| Compound | Theory | Remark | Bond dissociation energy (BDE) at 0 K [eV] |
|---|---|---|---|
| the gas-phase dissociation Cr(CO)4(SMe2) → Cr(CO)4 + Me2S | ωB97M-V//ωB97X-D3(BJ) | not checked against measurements | 1.40 |